tetragonal N3 Nb4 (I4/mmm), fluorine at an interstitial site (Fᵢ), other low-energy F position, 6 Nb + 5 N coordination, distance to nearest ideal Nb site 1.90 Å by r2SCAN => lowest of the three local vibrational mode energies of F (host atoms fixed) 28 meV, energy quantum of the second-highest of the three localised fluorine vibrations with the host held fixed 36 meV, highest of the three localised-mode energies of fluorine (frozen host) 37 meV